First-principles data

When neutral Rh on the Se site in rhombohedral NaRhSe2 (space group R-3m, rhombohedral) (28-atom supercell) is calculated with r²SCAN, the net spin magnetisation per cell is 1 μ_B and the maximum local spin moment is 0.711 μ_B.
When As on the O site (5-fold site) in paraelectric barium aluminate (1 of 24 replaced) is calculated with r2SCAN+D3(BJ)-ATM, the net spin magnetisation per cell is 1 μ_B and the maximum local spin moment is 0.386 μ_B.
When Sb on the Si site in trigonal BaCa2MgSi2O8 (space group P-3, trigonal) (1 of 6 replaced) is calculated with TASK, the net spin magnetisation per cell is 1 μ_B and the maximum local spin moment is 0.253 μ_B.
We ran r2SCAN+rVV10 on Te on the Cl site (site 4 of 4) in rhombohedral Li3CuCl4 (space group R3m, rhombohedral) (1 of 16 replaced) and found that its net spin magnetisation per cell is 1 μ_B and its maximum local spin moment is 0.224 μ_B.
We ran r2SCAN0 on Ga substituting for Hg in Mg2HgZnTe4 (space group P-4m2) (1 in 4) (remark: doubtful) and found that its net spin magnetisation per cell is 0.500 μ_B and its maximum local spin moment is 0.139 μ_B.
We ran PBEsol+SOC on Mn on the Ru site in cubic RuPd7 (space group Fm-3m, cubic) (1 of 4 replaced) (remark: doubtful) and found that its net spin magnetisation per cell is 1.024 μ_B.
We ran LDA on Cl on the S site (site 2 of 4) in hexagonal ordered SnW0.5Mo0.5S4 (space group P-6m2, hexagonal) (12.5% Cl-doped) (remark: doubtful) and found that its net spin magnetisation per cell is 0.001 μ_B and its maximum local spin moment is 0.000 μ_B.
We ran GGA-PBEsol on S substituting for Cl (site 2 of 2) in KLaIn2Cl6 (space group R3) (1 in 18) and found that its net spin magnetisation per cell is 1 μ_B and its maximum local spin moment is 0.242 μ_B.
We ran r²SCAN on Cd substituting for Ge in Zr3GeO8 (space group I-42m) (1 in 4) and found that its net spin magnetisation per cell is 2 μ_B and its maximum local spin moment is 0.261 μ_B.
When Hf on the Pt site in cubic CoPt3 (space group Pm-3m, cubic) (1 of 24 replaced) is calculated with GGA-PBEsol (remark: doubtful), the net spin magnetisation per cell is 20.05 μ_B.
When a neutral Si vacancy in tetragonal BaAlSiF (space group P4/nmm, tetragonal) (32-atom supercell) is calculated with HISS (remark: doubtful), the net spin magnetisation per cell is 0.500 μ_B and the maximum local spin moment is 0.033 μ_B.
When a neutral Al vacancy in monoclinic LaAlGeO5 (space group C2/c, monoclinic) (48-atom supercell) is calculated with r²SCAN (remark: doubtful), the net spin magnetisation per cell is 3 μ_B.
When Pb on the Al site in monoclinic ordered YIn0.5Al0.5N2 (space group Pm, monoclinic) (1 of 4 replaced) is calculated with GGA-PBEsol, the net spin magnetisation per cell is 0.926 μ_B and the maximum local spin moment is 0.188 μ_B.
When Ni substituting for Cd in chalcopyrite CdGeAs2 (space group I-42d) (1 in 8) is calculated with GGA-PBEsol (remark: doubtful: the moment doesn't fit the electron count, so bands are partly filled on this k-mesh), the net spin magnetisation per cell is 1.111 μ_B and the maximum local spin moment is 0.441 μ_B.
When K substituting for Ca in CaAgAsO4 (space group I-4) (1 in 4) is calculated with EV93, the net spin magnetisation per cell is 0.999 μ_B and the maximum local spin moment is 0.409 μ_B.
We ran N12 on Ta substituting for Se in CuSeO4 (space group C2/c) (1 in 6) and found that its net spin magnetisation per cell is 5 μ_B and its maximum local spin moment is 0.564 μ_B.
We ran GGA-PBEsol on a neutral Zn vacancy in trigonal SrZn2F6 (space group P-31m, trigonal) (27-atom supercell) and found that its net spin magnetisation per cell is 2 μ_B and its maximum local spin moment is 0.171 μ_B.
We ran r²SCAN on a neutral N vacancy (site 5 of 5) in rhombohedral Al3B2N5 (space group R3m, rhombohedral) (40-atom supercell) and found that its net spin magnetisation per cell is 1 μ_B and its maximum local spin moment is 0.064 μ_B.
We ran LDA on a neutral N interstitial in orthorhombic H2HgNCl (space group Pmma, orthorhombic) (40-atom supercell) and found that its net spin magnetisation per cell is 1 μ_B and its maximum local spin moment is 0.308 μ_B.
We ran r2SCAN+D3(BJ)-ATM on Na substituting for Cd in CdSiP2 (space group I-42d) (1 in 8) and found that its net spin magnetisation per cell is 0.952 μ_B and its maximum local spin moment is 0.105 μ_B.
When Fe on the Ni site in wolframite-type nickel molybdate (1 of 4 replaced) is calculated with r²SCAN (remark: not the ground state), the net spin magnetisation per cell is 10 μ_B and the maximum local spin moment is 3.707 μ_B.
We ran r2SCAN+rVV10 on W substituting for Ta in Mg4AlTaO8 (space group F-43m) (1 in 4) and found that its net spin magnetisation per cell is 1 μ_B and its maximum local spin moment is 0.482 μ_B.
When Cu substituting for Zn (site 3 of 4) in Cd3Zn4O7 (space group Cm) (1 in 12) is calculated with r²SCAN, the net spin magnetisation per cell is 1.08 μ_B and the maximum local spin moment is 0.662 μ_B.
When Pd substituting for Ge in Bi4Ge3O12 (space group I-43d) (1 in 6) is calculated with GGA-PBEsol, the net spin magnetisation per cell is 2 μ_B and the maximum local spin moment is 0.650 μ_B.